First-principles data

Formula & Symmetry & Method & D(E) averaged from about 0.2 eV below to about 0.2 eV above EF [states/eV per atom] \\
\hline
BaCdAl & I4/mmm & WC & 0.647 \\